r2SCAN meta-GGA run on amorphous InGaZnO₄ with a low mass density of 4.75 g cm⁻³, O atom (bonded to 1 In and 2 Ga; 3.08 Å from the defect) at an O vacancy (charge 0; the missing O was bonded to 1 Ga and 2 Zn; nearest metals Ga at 1.5 Å, Zn at 1.7 Å, Zn at 2.8 Å, In at 3.1 Å and Ga at 3.6 Å) (remark: such values missed their lab check; a learned potential made the glass; the sign means little, as η is near 1) finished: quadrupole coupling C_Q of ¹⁷O = 3.75 MHz, field-gradient asymmetry η = 0.97